Calculated properties

* VFeCoGa (F4̄3m, #216), germanium incorporated on the gallium sublattice, dopant: Ge, 12.5%: PBEsol+DMFT largest long-lived d-shell local moment in the paramagnetic state 0.662 Bohr magnetons, instantaneous d-shell moment (maximum over sites) 1.826 Bohr magnetons
* Ta₂Nb₄MoC₇ (R3̄m, #166): PBEsol density of states N(E) averaged over approximately E_F ± 0.4 eV 0.385 states/eV per atom, G_Hill 214.1 GPa, Hill Young's modulus E_H 528.8 GPa, C11 600.5 GPa, C12 180.7 GPa, C13 216.3 GPa
* Mg₂Pt₄Pd₂B (I4/mmm, #139): HSE06 calculated E_gap 0.0 eV
* D022 vanadium trialuminide (I4/mmm, #139): r2SCAN density of states N(E) averaged over approximately E_F ± 0.4 eV 0.247 states/eV per atom